First-principles data

| compound | case | functional | remark | result |
|---|---|---|---|---|
| dried a-SiO2 with strained, exposed Si sites and 1.4 free OH/nm² | reaction O-H* + RuO4 → O-RuO3(OH)*, 1.45 nm² supercell | r²SCAN+rVV10 | one patch of a glass that a learned potential made; the slab has a lower form | Bader partial charge on the reacting H atom in the transition-state structure 0.65 e; Bader partial charge on the reacting Ru atom in the transition-state structure 2.44 e |
| amorphous Si3N4 with 4.3 NH2 and 4.3 NH per nm² | reaction N-H* + HfCl4 → N-HfCl3* + HCl at a full inhibitor layer of butyltrihydroxysilane (bound by Si(nBu)(OH)3 + NH2* → SiC4H11O3* + NH3; 3.4 per nm²), less one molecule per cell,, 1.16 nm² cell | r²SCAN+rVV10 | an unconfirmed saddle; one patch of a glass that a learned potential made; the reference layer relaxed to a lower form; the slab has a lower form | Bader partial charge on the reacting H atom in the transition-state structure 0.35 e; Bader partial charge on the reacting Hf atom in the transition-state structure 2.60 e; Bader partial charge on the reacting Cl atom in the transition-state structure -0.37 e |
| amorphous TiO2 with 4.1 OH per nm² | reaction OH* + AcOH → OAc* + H2O (AcOH = acetic acid), 1.46 nm² cell | r²SCAN+rVV10 | one patch of a glass that a learned potential made | Bader partial charge on the reacting H atom in the transition-state structure 0.65 e |
| amorphous HfO2 surface with an OH density of 6.7 nm⁻² | reaction O-H* + MoCl5 → O-MoCl4* + HCl at a full inhibitor layer of aniline (bound by aniline + OH* → C6H6N* + H2O; 4.2 per nm²), less one molecule per cell,, 1.19 nm² supercell | r²SCAN+rVV10 | one patch of a glass that a learned potential made | Bader partial charge on the reacting H atom in the transition-state structure 0.55 e; Bader partial charge on the reacting Mo atom in the transition-state structure 2.04 e; Bader partial charge on the reacting Cl atom in the transition-state structure -0.65 e |
| amorphous Al2O3 surface with an OH density of 7.2 nm⁻² | reaction [C4H9O3P]H* + MoO2Cl2 → [C4H9O3P]MoOCl2(OH)* at a full inhibitor layer of butylphosphonic acid (bound by BuPO3H2 + OH* → PC4H10O3* + H2O; 5.4 per nm²), 1.11 nm² supercell | r²SCAN+rVV10 | an unconfirmed saddle; one patch of a glass that a learned potential made; the reference layer relaxed to a lower form; the slab has a lower form | Bader partial charge on the reacting H atom in the transition-state structure 0.66 e; Bader partial charge on the reacting Mo atom in the transition-state structure 2.54 e |
| hydroxylated m-ZrO2(-111) (4.5 bridging OH nm⁻²) | reaction O-H* + GaMe3 → O-GaMe2* + CH4 (first ligand exchange), 1.33 nm² surface cell | r²SCAN+rVV10 | - | q_Bader of the reacting H atom at the TS 0.43 e; q_Bader of the reacting Ga atom at the TS 1.47 e; q_Bader of the reacting C atom at the TS -0.49 e |
| AlN(0001) with three NH2 and one NH3 per four surface Al atoms | reaction N-H* + Hf(MeCp)2Me2 → N-Hf(MeCp)2Me* + CH4 (with that N pulled off the surface in the product's settled form, so that the unit has no bond to the surface; Hf(MeCp)2Me2 = dimethylbis(methylcyclopentadienyl)hafnium), 1.00 nm² supercell | r²SCAN+rVV10 | the polar slab has an unscreened field; the saddle covers only part of the step | Bader partial charge on the reacting H atom in the transition-state structure 0.29 e; Bader partial charge on the reacting Hf atom in the transition-state structure 2.15 e; Bader partial charge on the reacting C atom in the transition-state structure -0.40 e |